HSEsol gives Cl$_\text{Se}$ (site 3 of 4) in TaMo$_3$Se$_8$ (space group Pmm2, orthorhombic) (1 in 16) a density of states N(E) averaged over approximately E$_F$ ± 0.4 eV of 0.259 states/eV per atom.
DFT (PBEsol) predicts that Mg$_\text{Sc}$ in AlB2-type scandium diboride (space group P6/mmm, hexagonal) (1 in 8) has a density of states N(E) averaged over approximately E$_F$ ± 0.4 eV of 0.273 states/eV per atom.